NdAgSn (space group P6_3mc); r2SCAN (remark: 4f levels left out); theoretical electronic band gap Eg with SOC included 0.00 eV
silicon pyrophosphate (space group P2_1/c); r2SCAN; CBM effective mass 0.51 m₀
ScZrFe2 (space group P4/mmm); r2SCAN; interband part of Im ε(ω) at a photon energy of 0.5 eV 61; interband part of Im ε(ω) at a photon energy of 0.75 eV 27; interband part of Im ε(ω) at a photon energy of 1 eV 16; interband part of Im ε(ω) at a photon energy of 1.25 eV 17; interband part of Im ε(ω) at a photon energy of 1.5 eV 15; interband part of Im ε(ω) at a photon energy of 2 eV 15
Mg3CdI8 (space group R-3m); r²SCAN+rVV10; theoretical Eg^dir (with SOC) 2.32 eV